Relaxed structures from a DFT study of SiH3 adsorbed on Si-terminated CoSi2(111) precovered with 5.4 CH3 per nm²

They can include metastable forms and reference structures, such as a clean host or a free molecule. Learned potentials proposed many of the starting structures, and made any amorphous part.

A slab (C6Co36H21Si73), relaxed in rev-vdW-DF2 with the first 54 atoms held:
136
Lattice="11.3475 0 0 -5.6737 9.8272 0 0 0 27.5" pbc="T T F"
Si 0 2.184 6
Si 3.783 2.184 6
Si 7.565 2.184 6
Si -1.891 5.46 6
Si 1.891 5.46 6
Si 5.674 5.46 6
Si -3.782 8.735 6
Si 0 8.735 6
Si 3.783 8.735 6
Co 1.891 1.092 6.772
Co 5.674 1.092 6.772
Co 9.456 1.092 6.772
Co 0 4.368 6.772
Co 3.783 4.368 6.772
Co 7.565 4.368 6.772
Co -1.891 7.643 6.772
Co 1.891 7.643 6.772
Co 5.674 7.643 6.772
Si 0 0 7.544
Si 3.783 0 7.544
Si 7.565 0 7.544
Si -1.891 3.276 7.544
Si 1.891 3.276 7.544
Si 5.674 3.276 7.544
Si -3.783 6.552 7.544
Si 0 6.552 7.544
Si 3.783 6.552 7.544
Si 1.891 1.092 9.088
Si 5.674 1.092 9.088
Si 9.456 1.092 9.088
Si 0 4.368 9.088
Si 3.783 4.368 9.088
Si 7.565 4.368 9.088
Si -1.891 7.643 9.088
Si 1.891 7.643 9.088
Si 5.674 7.643 9.088
Co 0 0 9.861
Co 3.783 0 9.861
Co 7.565 0 9.861
Co -1.891 3.276 9.861
Co 1.891 3.276 9.861
Co 5.674 3.276 9.861
Co -3.783 6.552 9.861
Co 0 6.552 9.861
Co 3.783 6.552 9.861
Si 0 2.184 10.633
Si 3.783 2.184 10.633
Si 7.565 2.184 10.633
Si -1.891 5.46 10.633
Si 1.891 5.46 10.633
Si 5.674 5.46 10.633
Si -3.782 8.735 10.633
Si 0 8.735 10.633
Si 3.783 8.735 10.633
Si 1.874 3.261 12.134
Si 5.678 3.265 12.145
Si 0.032 6.556 12.128
Si -1.9 9.8 12.134
Si 5.643 9.792 12.144
Si 7.561 0.01 12.156
Si 9.423 3.25 12.156
Si 3.801 6.524 12.156
Si 7.541 6.508 12.157
Co -1.878 5.449 12.874
Co -0.053 2.15 12.994
Co 3.733 2.144 12.992
Co 1.885 5.428 13.016
Co -3.825 8.683 12.991
Co -0.021 8.725 13.014
Co 3.754 8.708 13.049
Co 7.537 2.22 13.112
Co 5.701 5.402 13.119
Si 1.855 1.059 13.493
Si 5.655 1.079 13.54
Si 3.773 4.343 13.543
Si -0.019 4.361 13.508
Si -1.898 7.61 13.507
Si 1.87 7.622 13.549
Si 9.427 1.072 13.592
Si 5.65 7.616 13.594
Si 7.683 4.426 13.733
Si 0.678 2.53 15.225
Si 4.395 2.528 15.239
Si -1.371 5.745 15.172
Si -3.13 9.124 15.224
Si 2.532 5.805 15.318
Si 0.63 9.099 15.317
Si 8.203 2.559 15.368
Si 6.33 5.808 15.372
Si 4.44 9.103 15.359
Co 2.554 1.457 15.578
Co 6.316 1.484 15.649
Co 0.615 4.73 15.633
Co -1.255 7.97 15.63
Co 2.549 8.01 15.635
Co 10.13 1.499 15.698
Co 4.456 4.712 15.653
Co 6.375 8.005 15.7
Co 8.199 4.72 16.239
Si -1.162 3.636 16.526
Si -3.09 6.981 16.531
Si 0.687 0.382 16.625
Si 4.428 0.363 16.607
Si 8.204 0.355 16.645
Si 2.539 3.63 16.607
Si 6.2 3.566 16.618
Si 0.631 6.904 16.606
Si 4.421 6.909 16.648
H 6.261 3.586 18.325
Si 7.749 4.442 18.386
C 0.635 0.332 18.524
C 4.404 0.321 18.506
C 8.178 0.35 18.547
C 2.487 3.607 18.505
C 0.516 6.854 18.502
C 4.407 6.878 18.548
H -0.234 6.1 18.794
H 1.633 0.111 18.928
H 5.416 0.144 18.895
H 9.204 0.343 18.942
H 7.672 1.249 18.926
H 0.283 1.29 18.933
H 4.046 1.281 18.906
H 1.8 2.827 18.86
H 3.491 3.407 18.912
H 2.138 4.571 18.896
H 3.81 6.029 18.911
H 5.432 6.762 18.927
H 0.197 7.827 18.901
H -1.928 9.344 18.867
H 1.978 9.289 18.925
H 5.625 9.366 18.856
H 1.478 6.587 18.962
H 3.98 7.805 18.957
H 8.422 3.439 19.276
H 7.226 5.508 19.302

A slab (C6Co36H21Si73), relaxed in rev-vdW-DF2 with the first 54 atoms held:
136
Lattice="11.3475 0 0 -5.6737 9.8272 0 0 0 27.5" pbc="T T F"
Si 0 2.184 6
Si 3.783 2.184 6
Si 7.565 2.184 6
Si -1.891 5.46 6
Si 1.891 5.46 6
Si 5.674 5.46 6
Si -3.782 8.735 6
Si 0 8.735 6
Si 3.783 8.735 6
Co 1.891 1.092 6.772
Co 5.674 1.092 6.772
Co 9.456 1.092 6.772
Co 0 4.368 6.772
Co 3.783 4.368 6.772
Co 7.565 4.368 6.772
Co -1.891 7.643 6.772
Co 1.891 7.643 6.772
Co 5.674 7.643 6.772
Si 0 0 7.544
Si 3.783 0 7.544
Si 7.565 0 7.544
Si -1.891 3.276 7.544
Si 1.891 3.276 7.544
Si 5.674 3.276 7.544
Si -3.783 6.552 7.544
Si 0 6.552 7.544
Si 3.783 6.552 7.544
Si 1.891 1.092 9.088
Si 5.674 1.092 9.088
Si 9.456 1.092 9.088
Si 0 4.368 9.088
Si 3.783 4.368 9.088
Si 7.565 4.368 9.088
Si -1.891 7.643 9.088
Si 1.891 7.643 9.088
Si 5.674 7.643 9.088
Co 0 0 9.861
Co 3.783 0 9.861
Co 7.565 0 9.861
Co -1.891 3.276 9.861
Co 1.891 3.276 9.861
Co 5.674 3.276 9.861
Co -3.783 6.552 9.861
Co 0 6.552 9.861
Co 3.783 6.552 9.861
Si 0 2.184 10.633
Si 3.783 2.184 10.633
Si 7.565 2.184 10.633
Si -1.891 5.46 10.633
Si 1.891 5.46 10.633
Si 5.674 5.46 10.633
Si -3.782 8.735 10.633
Si 0 8.735 10.633
Si 3.783 8.735 10.633
Si 1.885 3.256 12.143
Si 5.669 3.259 12.136
Si 9.447 3.252 12.136
Si -0.005 6.53 12.138
Si 3.781 6.534 12.137
Si 7.562 6.533 12.148
Si -1.898 9.806 12.138
Si 1.892 9.81 12.135
Si 5.662 9.805 12.136
Co -0.026 2.154 13.015
Co 3.763 2.16 13.012
Co 7.544 2.162 13.025
Co -1.902 5.431 13.021
Co 1.876 5.435 13.017
Co 5.659 5.437 13.011
Co -3.803 8.716 13.021
Co -0.019 8.708 13
Co 3.767 8.707 13.027
Si 1.882 1.082 13.54
Si 5.67 1.066 13.526
Si 9.442 1.072 13.546
Si -0.001 4.346 13.543
Si 3.785 4.356 13.544
Si -1.892 7.632 13.545
Si 1.88 7.637 13.538
Si 7.56 4.352 13.552
Si 5.668 7.628 13.559
Si 0.696 2.567 15.264
Si 4.529 2.563 15.263
Si 8.287 2.581 15.312
Si -1.149 5.84 15.27
Si 6.36 5.837 15.269
Si 2.604 5.885 15.265
Si 0.706 9.126 15.305
Si 4.494 9.135 15.317
Si -3.076 9.161 15.273
Co 2.63 1.516 15.634
Co 6.412 1.493 15.589
Co 10.186 1.495 15.61
Co 0.749 4.764 15.641
Co 8.301 4.785 15.644
Co -1.182 8.04 15.638
Co 2.617 8.051 15.614
Co 4.487 4.754 15.651
Co 6.409 8.043 15.661
Si -3.065 6.946 16.445
Si 2.608 3.669 16.454
Si 0.726 0.413 16.633
Si 4.522 0.412 16.623
Si 8.292 0.414 16.632
Si -1.159 3.671 16.634
Si 6.41 3.667 16.624
Si 0.728 6.956 16.627
Si 4.498 6.958 16.632
C 0.765 0.376 18.526
C 4.47 0.391 18.521
C 8.234 0.408 18.53
C -1.171 3.661 18.534
C 6.406 3.702 18.515
C 0.617 6.877 18.517
H -0.325 6.385 18.801
H 5.479 0.253 18.935
H 7.625 1.242 18.901
H 4.058 1.338 18.902
H 0.815 1.397 18.933
H 9.602 2.805 18.914
H 5.495 3.237 18.92
H 7.285 3.178 18.916
H -0.14 3.587 18.913
H -1.624 4.585 18.922
H 6.456 4.742 18.864
H 1.453 6.296 18.934
H 2.126 9.297 18.896
H -1.836 9.39 18.873
H -4.029 9.641 18.869
H 5.544 9.705 18.927
H 9.244 0.496 18.952
Si 4.52 6.813 18.985
H 0.617 7.882 18.96
H 3.787 5.589 19.445
H 5.927 6.733 19.493
H 3.889 7.989 19.657

A slab (C6Co36H21Si73), relaxed in rev-vdW-DF2 with the first 54 atoms held:
136
Lattice="11.3475 0 0 -5.6737 9.8272 0 0 0 27.5" pbc="T T F"
Si 0 2.184 6
Si 3.783 2.184 6
Si 7.565 2.184 6
Si -1.891 5.46 6
Si 1.891 5.46 6
Si 5.674 5.46 6
Si -3.782 8.735 6
Si 0 8.735 6
Si 3.783 8.735 6
Co 1.891 1.092 6.772
Co 5.674 1.092 6.772
Co 9.456 1.092 6.772
Co 0 4.368 6.772
Co 3.783 4.368 6.772
Co 7.565 4.368 6.772
Co -1.891 7.643 6.772
Co 1.891 7.643 6.772
Co 5.674 7.643 6.772
Si 0 0 7.544
Si 3.783 0 7.544
Si 7.565 0 7.544
Si -1.891 3.276 7.544
Si 1.891 3.276 7.544
Si 5.674 3.276 7.544
Si -3.783 6.552 7.544
Si 0 6.552 7.544
Si 3.783 6.552 7.544
Si 1.891 1.092 9.088
Si 5.674 1.092 9.088
Si 9.456 1.092 9.088
Si 0 4.368 9.088
Si 3.783 4.368 9.088
Si 7.565 4.368 9.088
Si -1.891 7.643 9.088
Si 1.891 7.643 9.088
Si 5.674 7.643 9.088
Co 0 0 9.861
Co 3.783 0 9.861
Co 7.565 0 9.861
Co -1.891 3.276 9.861
Co 1.891 3.276 9.861
Co 5.674 3.276 9.861
Co -3.783 6.552 9.861
Co 0 6.552 9.861
Co 3.783 6.552 9.861
Si 0 2.184 10.633
Si 3.783 2.184 10.633
Si 7.565 2.184 10.633
Si -1.891 5.46 10.633
Si 1.891 5.46 10.633
Si 5.674 5.46 10.633
Si -3.782 8.735 10.633
Si 0 8.735 10.633
Si 3.783 8.735 10.633
Si 1.883 3.253 12.147
Si 5.667 3.253 12.138
Si 9.454 3.256 12.133
Si -0.011 6.529 12.136
Si 3.777 6.532 12.145
Si 7.568 6.536 12.138
Si -1.894 9.808 12.14
Si 1.883 9.806 12.134
Si 5.673 9.81 12.136
Co -0.019 2.158 13.024
Co 3.767 2.163 13.026
Co 7.541 2.154 13.007
Co -1.908 5.428 13.033
Co 1.87 5.437 13.011
Co 5.66 5.436 12.997
Co -3.796 8.718 13.017
Co -0.018 8.705 13.022
Co 3.767 8.711 13.013
Si 5.67 1.068 13.546
Si 9.443 1.081 13.525
Si 7.56 4.344 13.531
Si -1.901 7.627 13.547
Si 1.881 7.638 13.542
Si 5.68 7.63 13.54
Si 1.889 1.072 13.559
Si -0.008 4.352 13.556
Si 3.784 4.358 13.551
Si 2.576 5.88 15.229
Si 0.703 2.569 15.273
Si 4.522 2.566 15.274
Si 8.29 2.576 15.291
Si 6.404 5.829 15.258
Si -1.178 5.855 15.322
Si -3.066 9.121 15.321
Si 0.721 9.143 15.314
Si 4.509 9.163 15.26
Co 6.414 1.504 15.617
Co 10.189 1.501 15.593
Co 8.297 4.763 15.608
Co -1.145 8.045 15.603
Co 6.391 8.027 15.64
Co 2.643 8.059 15.635
Co 2.629 1.506 15.654
Co 0.734 4.765 15.655
Co 4.485 4.782 15.672
Si 4.501 6.962 16.449
Si 2.595 3.669 16.458
Si 0.724 0.407 16.632
Si 4.522 0.394 16.635
Si 8.31 0.416 16.63
Si -1.168 3.671 16.64
Si 6.408 3.675 16.612
Si -3.037 6.953 16.632
Si 0.733 6.961 16.631
C 4.498 0.346 18.534
C 0.724 0.366 18.528
C 8.298 0.367 18.526
C -1.184 3.656 18.538
C -3.025 6.947 18.529
C 0.811 6.861 18.525
H 1.84 6.603 18.823
H 1.741 0.183 18.901
H 9.306 0.151 18.905
H 5.525 0.384 18.926
H 3.947 1.208 18.934
H 0.377 1.326 18.936
H 7.957 1.325 18.944
H 9.495 2.868 18.912
H -0.17 3.475 18.924
Si 5.868 3.899 18.888
H -1.542 4.618 18.93
H 0.141 6.075 18.897
H 7.77 6.08 18.913
H -1.993 6.902 18.906
H -3.506 7.852 18.926
H -1.649 9.249 18.89
H 1.954 9.4 18.88
H 5.743 9.389 18.897
H 0.53 7.813 18.997
H 4.523 3.295 19.134
H 5.754 5.349 19.242
H 6.845 3.269 19.84

A slab (C6Co36H21Si73), relaxed in rev-vdW-DF2 with the first 54 atoms held:
136
Lattice="11.3475 0 0 -5.6737 9.8272 0 0 0 27.5" pbc="T T F"
Si 0 2.184 6
Si 3.783 2.184 6
Si 7.565 2.184 6
Si -1.891 5.46 6
Si 1.891 5.46 6
Si 5.674 5.46 6
Si -3.782 8.735 6
Si 0 8.735 6
Si 3.783 8.735 6
Co 1.891 1.092 6.772
Co 5.674 1.092 6.772
Co 9.456 1.092 6.772
Co 0 4.368 6.772
Co 3.783 4.368 6.772
Co 7.565 4.368 6.772
Co -1.891 7.643 6.772
Co 1.891 7.643 6.772
Co 5.674 7.643 6.772
Si 0 0 7.544
Si 3.783 0 7.544
Si 7.565 0 7.544
Si -1.891 3.276 7.544
Si 1.891 3.276 7.544
Si 5.674 3.276 7.544
Si -3.783 6.552 7.544
Si 0 6.552 7.544
Si 3.783 6.552 7.544
Si 1.891 1.092 9.088
Si 5.674 1.092 9.088
Si 9.456 1.092 9.088
Si 0 4.368 9.088
Si 3.783 4.368 9.088
Si 7.565 4.368 9.088
Si -1.891 7.643 9.088
Si 1.891 7.643 9.088
Si 5.674 7.643 9.088
Co 0 0 9.861
Co 3.783 0 9.861
Co 7.565 0 9.861
Co -1.891 3.276 9.861
Co 1.891 3.276 9.861
Co 5.674 3.276 9.861
Co -3.783 6.552 9.861
Co 0 6.552 9.861
Co 3.783 6.552 9.861
Si 0 2.184 10.633
Si 3.783 2.184 10.633
Si 7.565 2.184 10.633
Si -1.891 5.46 10.633
Si 1.891 5.46 10.633
Si 5.674 5.46 10.633
Si -3.782 8.735 10.633
Si 0 8.735 10.633
Si 3.783 8.735 10.633
Si 7.579 0.043 12.143
Si 7.577 6.526 12.129
Si 0.007 6.572 12.136
Si 3.798 6.573 12.136
Si 0.024 0.038 12.155
Si 3.789 0.039 12.155
Si -1.857 3.281 12.153
Si 1.903 3.284 12.153
Si 5.664 3.281 12.153
Co -3.768 8.735 12.871
Co 7.574 2.228 13.04
Co -1.867 5.483 13.017
Co 1.901 5.516 13.011
Co 5.67 5.487 13.016
Co 0.004 8.797 12.994
Co 3.803 8.799 12.994
Co 0.058 2.193 13.089
Co 3.745 2.195 13.085
Si 7.572 4.401 13.546
Si -1.897 7.665 13.51
Si 1.9 7.69 13.498
Si 5.699 7.668 13.511
Si 5.678 1.129 13.579
Si 9.466 1.131 13.579
Si 0.013 4.39 13.561
Si 3.788 4.391 13.558
Si 1.901 0.972 13.724
Si 0.035 7.983 15.232
Si 3.772 7.985 15.232
Si -3.769 8.166 15.172
Si 7.576 1.441 15.342
Si 0.017 1.468 15.342
Si 3.787 1.468 15.339
Si -1.883 4.759 15.329
Si 1.902 4.755 15.265
Si 5.69 4.761 15.327
Co 7.577 3.621 15.629
Co 1.904 6.893 15.583
Co -1.911 6.957 15.646
Co 5.717 6.959 15.647
Co 5.662 0.315 15.682
Co 9.491 0.317 15.681
Co 0.024 3.64 15.692
Co 3.784 3.639 15.687
Co 1.903 0.405 16.209
Si -1.846 9.064 16.519
Si 5.653 9.064 16.521
Si 9.457 2.549 16.649
Si 5.697 2.551 16.645
Si 1.907 2.666 16.576
Si 0.009 5.842 16.622
Si 3.797 5.843 16.62
Si 7.577 5.836 16.625
Si 1.904 9.058 16.62
Si 1.902 0.406 18.539
C 5.673 2.551 18.543
C 9.472 2.56 18.547
C -0.018 5.884 18.519
C 3.836 5.907 18.514
C 7.572 5.863 18.524
C 1.893 9.116 18.518
H 7.172 0.254 18.863
H 5.067 1.707 18.904
H 8.881 1.721 18.939
H -0.846 2.454 18.914
H 5.215 3.477 18.917
H 9.046 3.497 18.934
H 6.966 5.04 18.928
H -0.663 5.083 18.905
H 3.102 5.204 18.935
H 4.832 5.638 18.889
H 0.994 5.728 18.918
H -2.754 5.769 18.916
H -0.403 6.849 18.881
H 7.159 6.818 18.879
H 3.604 6.922 18.866
H 1.246 8.323 18.919
H 2.91 8.989 18.919
H 6.688 2.469 18.956
H 0.581 0.762 19.167
H 2.868 1.377 19.165
H -3.42 8.916 19.179

A slab (C6Co36H21Si73), relaxed in rev-vdW-DF2 with the first 54 atoms held:
136
Lattice="11.3475 0 0 -5.6737 9.8272 0 0 0 27.5" pbc="T T F"
Si 0 2.184 6
Si 3.783 2.184 6
Si 7.565 2.184 6
Si -1.891 5.46 6
Si 1.891 5.46 6
Si 5.674 5.46 6
Si -3.782 8.735 6
Si 0 8.735 6
Si 3.783 8.735 6
Co 1.891 1.092 6.772
Co 5.674 1.092 6.772
Co 9.456 1.092 6.772
Co 0 4.368 6.772
Co 3.783 4.368 6.772
Co 7.565 4.368 6.772
Co -1.891 7.643 6.772
Co 1.891 7.643 6.772
Co 5.674 7.643 6.772
Si 0 0 7.544
Si 3.783 0 7.544
Si 7.565 0 7.544
Si -1.891 3.276 7.544
Si 1.891 3.276 7.544
Si 5.674 3.276 7.544
Si -3.783 6.552 7.544
Si 0 6.552 7.544
Si 3.783 6.552 7.544
Si 1.891 1.092 9.088
Si 5.674 1.092 9.088
Si 9.456 1.092 9.088
Si 0 4.368 9.088
Si 3.783 4.368 9.088
Si 7.565 4.368 9.088
Si -1.891 7.643 9.088
Si 1.891 7.643 9.088
Si 5.674 7.643 9.088
Co 0 0 9.861
Co 3.783 0 9.861
Co 7.565 0 9.861
Co -1.891 3.276 9.861
Co 1.891 3.276 9.861
Co 5.674 3.276 9.861
Co -3.783 6.552 9.861
Co 0 6.552 9.861
Co 3.783 6.552 9.861
Si 0 2.184 10.633
Si 3.783 2.184 10.633
Si 7.565 2.184 10.633
Si -1.891 5.46 10.633
Si 1.891 5.46 10.633
Si 5.674 5.46 10.633
Si -3.782 8.735 10.633
Si 0 8.735 10.633
Si 3.783 8.735 10.633
Si 1.898 3.272 12.144
Si 5.7 3.263 12.138
Si 7.549 6.56 12.133
Si -1.866 9.811 12.138
Si 1.932 9.804 12.147
Si 0.014 0.019 12.156
Si -1.838 3.258 12.156
Si 0.041 6.514 12.156
Si 3.773 6.53 12.156
Co -1.89 5.458 12.873
Co 3.83 2.157 13.004
Co 7.624 2.163 13.003
Co 5.687 5.441 13.003
Co -3.758 8.732 13.001
Co 0.048 8.695 13.002
Co 3.812 8.719 13.033
Co 0.038 2.229 13.118
Co 1.87 5.404 13.118
Si 1.915 1.095 13.533
Si 5.705 1.074 13.506
Si 3.791 4.347 13.535
Si 7.588 4.369 13.509
Si -1.881 7.622 13.508
Si 5.683 7.639 13.547
Si 9.492 1.083 13.588
Si 1.917 7.617 13.586
Si -0.111 4.431 13.748
Si -2.362 5.729 15.13
Si 6.904 2.524 15.233
Si -0.627 9.137 15.23
Si 3.153 2.55 15.311
Si 5.045 5.785 15.274
Si -4.375 9.117 15.271
Si 3.165 9.091 15.345
Si -0.587 2.572 15.404
Si 1.258 5.774 15.402
Co 1.269 1.461 15.64
Co 5.012 1.472 15.602
Co 3.149 4.726 15.643
Co 8.809 1.494 15.696
Co 6.983 4.743 15.662
Co -2.505 7.955 15.66
Co 1.217 8.002 15.692
Co 5.073 7.993 15.694
Co -0.62 4.724 16.243
Si 6.975 6.892 16.418
Si 8.773 3.619 16.509
Si -0.639 6.97 16.508
Si 3.163 0.344 16.624
Si 6.904 0.379 16.627
Si 5.062 3.64 16.626
Si 3.153 6.911 16.65
Si 10.728 0.365 16.651
Si 1.355 3.583 16.804
C 3.263 0.041 18.496
C 6.956 0.366 18.527
C 10.765 0.372 18.547
C 5.322 3.7 18.509
Si -1.092 5.005 18.521
C 3.154 6.938 18.545
C 1.742 3.336 18.645
H 2.747 2.912 18.743
H 6.393 3.565 18.723
H -1.484 9.315 18.709
H -2.391 5.718 18.796
H -3.25 9.232 18.814
H 0.438 0.175 18.905
H 7.995 0.313 18.877
H 6.513 1.291 18.921
H 10.443 1.356 18.922
H 5.023 4.684 18.899
H 2.393 6.245 18.932
H 4.139 6.654 18.944
H 2.907 7.944 18.91
H 0.728 9.333 18.93
H 4.755 2.923 19.04
H 4.431 9.427 18.964
H 3.26 0.965 19.091
H 1.022 2.646 19.107
H 1.717 4.285 19.198
H -1.189 3.721 19.305
H -0.061 5.798 19.287

A slab (C6Co36H18Si72), relaxed in rev-vdW-DF2 with the first 54 atoms held:
132
Lattice="11.3475 0 0 -5.6737 9.8272 0 0 0 27.5" pbc="T T F"
Si 0 2.184 6
Si 3.783 2.184 6
Si 7.565 2.184 6
Si -1.891 5.46 6
Si 1.891 5.46 6
Si 5.674 5.46 6
Si -3.782 8.735 6
Si 0 8.735 6
Si 3.783 8.735 6
Co 1.891 1.092 6.772
Co 5.674 1.092 6.772
Co 9.456 1.092 6.772
Co 0 4.368 6.772
Co 3.783 4.368 6.772
Co 7.565 4.368 6.772
Co -1.891 7.643 6.772
Co 1.891 7.643 6.772
Co 5.674 7.643 6.772
Si 0 0 7.544
Si 3.783 0 7.544
Si 7.565 0 7.544
Si -1.891 3.276 7.544
Si 1.891 3.276 7.544
Si 5.674 3.276 7.544
Si -3.783 6.552 7.544
Si 0 6.552 7.544
Si 3.783 6.552 7.544
Si 1.891 1.092 9.088
Si 5.674 1.092 9.088
Si 9.456 1.092 9.088
Si 0 4.368 9.088
Si 3.783 4.368 9.088
Si 7.565 4.368 9.088
Si -1.891 7.643 9.088
Si 1.891 7.643 9.088
Si 5.674 7.643 9.088
Co 0 0 9.861
Co 3.783 0 9.861
Co 7.565 0 9.861
Co -1.891 3.276 9.861
Co 1.891 3.276 9.861
Co 5.674 3.276 9.861
Co -3.783 6.552 9.861
Co 0 6.552 9.861
Co 3.783 6.552 9.861
Si 0 2.184 10.633
Si 3.783 2.184 10.633
Si 7.565 2.184 10.633
Si -1.891 5.46 10.633
Si 1.891 5.46 10.633
Si 5.674 5.46 10.633
Si -3.782 8.735 10.633
Si 0 8.735 10.633
Si 3.783 8.735 10.633
Si 1.882 3.256 12.135
Si 3.784 6.523 12.148
Si 0.024 6.551 12.13
Si -1.898 9.806 12.135
Si 1.88 9.818 12.149
Si 5.646 9.793 12.139
Si 9.429 3.246 12.157
Si 5.67 3.257 12.154
Si 7.543 6.514 12.157
Co -1.891 5.442 12.897
Co -0.044 2.144 12.99
Co 3.746 2.149 13.018
Co 1.876 5.427 13.02
Co -3.823 8.693 12.988
Co -0.025 8.718 13.021
Co 3.751 8.702 13.04
Co 7.535 2.184 13.055
Co 5.673 5.414 13.057
Si 1.862 1.062 13.501
Si -0.016 4.35 13.508
Si -1.904 7.616 13.507
Si 5.656 1.072 13.558
Si 9.434 1.065 13.568
Si 3.767 4.345 13.555
Si 1.869 7.62 13.555
Si 5.651 7.622 13.571
Si 7.628 4.391 13.667
Si 0.676 2.534 15.243
Si -1.315 5.775 15.189
Si -3.128 9.116 15.245
Si 4.42 2.537 15.279
Si 8.213 2.526 15.301
Si 2.524 5.816 15.328
Si 6.308 5.825 15.303
Si 0.638 9.083 15.33
Si 4.44 9.1 15.339
Co 2.563 1.461 15.582
Co 0.624 4.728 15.627
Co -1.251 7.975 15.622
Co 2.557 8.013 15.642
Co 6.327 1.462 15.678
Co 10.138 1.483 15.671
Co 4.441 4.725 15.674
Co 6.364 8.014 15.678
Co 8.186 4.709 15.964
Si -1.216 3.63 16.515
Si 6.267 3.605 16.547
Si -3.122 6.933 16.52
Si 0.687 0.381 16.622
Si 4.42 0.355 16.62
Si 8.225 0.359 16.644
Si 2.532 3.628 16.619
Si 0.637 6.906 16.618
Si 4.433 6.918 16.645
C 0.65 0.343 18.521
C 4.388 0.308 18.518
C 8.235 0.43 18.54
C 2.475 3.605 18.515
C 4.475 6.824 18.54
C 0.525 6.865 18.512
H -0.234 6.126 18.814
H 1.664 0.195 18.918
H 5.405 0.174 18.913
H 9.234 0.184 18.926
H 0.237 1.28 18.924
H 3.991 1.252 18.917
H 7.975 1.447 18.871
H 1.772 2.837 18.866
H 3.474 3.389 18.924
H 2.14 4.574 18.905
H 3.772 6.059 18.898
H 5.488 6.539 18.865
H 0.224 7.846 18.903
H -1.911 9.302 18.874
H 5.702 9.334 18.869
H 1.488 6.592 18.967
H 4.205 7.785 19.001
H 1.841 9.544 18.968
